AgBa2TlI6 [R3], on the lattice of KBa2TlI6 by PBEsol+D3 -> calculated band-gap energy 3.01 eV
orthorhombic LiTiNO [Pmmn, #59] by MACE-MPA-0+D3(BJ) (machine-learned potential) -> formation enthalpy -2.22 eV per atom